| crystal | system | functional | remark | transition level above valence band of amorphous Al2O3 (0/-2) [eV] |
|---|---|---|---|---|
| interstitial O near the interface of amorphous Al2O3 on amorphous SiO2 | 5.6 Å into the amorphous SiO2 from interface 1, bonded to 1 O + 1 Si at charge +1, bonded to 2 Si at charge -2 | DFT (r2SCAN) | one site in one model; not converged with the cell's size; the same calculation in HSE06 missed its lab check | 2.44 |